{"formula": "In-La co-doped h-BN-like AlN (12.5% In, 12.5% La of cation sites), constrained to be planar", "case": "0 GPa, Al36In6La6N48 quasirandom supercell, single configuration", "xc": "r2SCAN+rVV10", "effective number of nearest neighbors of Al": 3.9, "average bond length of Al [Å]": 1.936, "effective number of nearest neighbors of La": 4.4, "average bond length of La [Å]": 2.353, "effective number of nearest neighbors of In": 4.5, "average bond length of In [Å]": 2.179}